the gas-phase reaction Rh(CO)3 → Rh(CO)2 + CO was studied in a collision-limit estimate on ωB97M(2)//PBE0-D3(BJ) (remark: not checked against measurements), where its log10 of the upper-bound first-order rate constant (s⁻¹) in the high-pressure limit at 200 °C equals 2.1, its log10 of the upper-bound first-order rate constant (s⁻¹) in the high-pressure limit at 300 °C equals 4.8 and its log10 of the upper-bound first-order rate constant (s⁻¹) in the high-pressure limit at 400 °C equals 6.7.

the gas-phase reaction IrCp(chd) → Ir(chd) + Cp (chd: 1,3-cyclohexadiene) was studied in a collision-limit estimate on r²SCAN-D4//PBE0-D3(BJ) (remark: not checked against measurements), where its log10 of the upper-bound first-order rate constant (s⁻¹) in the high-pressure limit at 200 °C equals -33.6, its log10 of the upper-bound first-order rate constant (s⁻¹) in the high-pressure limit at 300 °C equals -24.0 and its log10 of the upper-bound first-order rate constant (s⁻¹) in the high-pressure limit at 400 °C equals -17.3.

the gas-phase reaction Hf(NMe2)3(Me-amd) → Hf(NMe2)3 + Me-amd (Me-amd: N,N'-dimethylacetamidinato) was studied in a collision-limit estimate on r²SCAN-D4//PBE0-D3(BJ) (remark: not checked against measurements), where its log10 of the upper-bound first-order rate constant (s⁻¹) in the high-pressure limit at 200 °C equals -28.6, its log10 of the upper-bound first-order rate constant (s⁻¹) in the high-pressure limit at 300 °C equals -20.1 and its log10 of the upper-bound first-order rate constant (s⁻¹) in the high-pressure limit at 400 °C equals -14.2.

the gas-phase reaction [V(SH)4]2 → 2 V(SH)4 was studied in a collision-limit estimate on PBE0-D3(BJ) (remark: not checked against measurements; a ground state's spin is unsure), where its log10 of the upper-bound first-order rate constant (s⁻¹) in the high-pressure limit at 200 °C equals 9.8, its log10 of the upper-bound first-order rate constant (s⁻¹) in the high-pressure limit at 300 °C equals 11.6 and its log10 of the upper-bound first-order rate constant (s⁻¹) in the high-pressure limit at 400 °C equals 12.9.

the gas-phase reaction Zr(CF3)(NMe2)3 → Zr(NMe2)3 + CF3 was studied in a collision-limit estimate on CCSD(T)//PBE0-D3(BJ) (remark: not checked against measurements), where its log10 of the upper-bound first-order rate constant (s⁻¹) in the high-pressure limit at 200 °C equals -18.2, its log10 of the upper-bound first-order rate constant (s⁻¹) in the high-pressure limit at 300 °C equals -11.7 and its log10 of the upper-bound first-order rate constant (s⁻¹) in the high-pressure limit at 400 °C equals -7.1.

Within a collision-limit estimate on PBE0-D3(BJ), the gas-phase reaction Zr(NMe2)3(O2CH) → Zr(NMe2)3 + O2CH (remark: not checked against measurements; the functionals disagree widely) is found to have a log10 of the upper-bound first-order rate constant (s⁻¹) in the high-pressure limit at 200 °C of -38.3, a log10 of the upper-bound first-order rate constant (s⁻¹) in the high-pressure limit at 300 °C of -28.3 and a log10 of the upper-bound first-order rate constant (s⁻¹) in the high-pressure limit at 400 °C of -21.2.

Within a collision-limit estimate on ωB97M-V//PBE0-D3(BJ), the gas-phase reaction SnMe3(CF3) → SnMe2(CF3) + Me (remark: not checked against measurements) is found to have a log10 of the upper-bound first-order rate constant (s⁻¹) in the high-pressure limit at 200 °C of -13.9, a log10 of the upper-bound first-order rate constant (s⁻¹) in the high-pressure limit at 300 °C of -8.2 and a log10 of the upper-bound first-order rate constant (s⁻¹) in the high-pressure limit at 400 °C of -4.2.

the gas-phase reaction MoO2Cl2(py) → MoO2Cl2 + pyridine (py: pyridine) was studied in a collision-limit estimate on PBE0-D3(BJ) (remark: not checked against measurements), where its log10 of the upper-bound first-order rate constant (s⁻¹) in the high-pressure limit at 200 °C equals 10.3, its log10 of the upper-bound first-order rate constant (s⁻¹) in the high-pressure limit at 300 °C equals 11.8 and its log10 of the upper-bound first-order rate constant (s⁻¹) in the high-pressure limit at 400 °C equals 12.8.

the gas-phase reaction [In(NEtMe)]2 → 2 In(NEtMe) was studied in a collision-limit estimate on ωB97M-V//PBE0-D3(BJ) (remark: not checked against measurements), where its log10 of the upper-bound first-order rate constant (s⁻¹) in the high-pressure limit at 200 °C equals 6.5, its log10 of the upper-bound first-order rate constant (s⁻¹) in the high-pressure limit at 300 °C equals 8.8 and its log10 of the upper-bound first-order rate constant (s⁻¹) in the high-pressure limit at 400 °C equals 10.4.

the gas-phase reaction InMe2(tBu) → InMe2 + tBu was studied in a collision-limit estimate on PBE0-D3(BJ) (remark: not checked against measurements), where its log10 of the upper-bound first-order rate constant (s⁻¹) in the high-pressure limit at 200 °C equals -2.7, its log10 of the upper-bound first-order rate constant (s⁻¹) in the high-pressure limit at 300 °C equals 1.1 and its log10 of the upper-bound first-order rate constant (s⁻¹) in the high-pressure limit at 400 °C equals 3.7.

the gas-phase reaction HfCpH3 → HfCpH2 + H was studied in a collision-limit estimate on PBE0-D3(BJ) (remark: not checked against measurements), where its log10 of the upper-bound first-order rate constant (s⁻¹) in the high-pressure limit at 200 °C equals -17.2, its log10 of the upper-bound first-order rate constant (s⁻¹) in the high-pressure limit at 300 °C equals -11.0 and its log10 of the upper-bound first-order rate constant (s⁻¹) in the high-pressure limit at 400 °C equals -6.7.

Within a collision-limit estimate on r²SCAN-D4//PBE0-D3(BJ), the gas-phase reaction BMe2(nPr) → BMe2 + nPr (remark: not checked against measurements) is found to have a log10 of the upper-bound first-order rate constant (s⁻¹) in the high-pressure limit at 200 °C of -22.4, a log10 of the upper-bound first-order rate constant (s⁻¹) in the high-pressure limit at 300 °C of -15.0 and a log10 of the upper-bound first-order rate constant (s⁻¹) in the high-pressure limit at 400 °C of -9.8.